Rb2NiBr4Cl2 in I4/mmm
functional: HSE06
calculated direct gap E_g,dir: 1.051 eV

Cs4CdZnPb2 in C2/m, Au_Cd center, substituted fraction x = 1/4
functional: r²SCAN+rVV10
substitution energy: 0.1 eV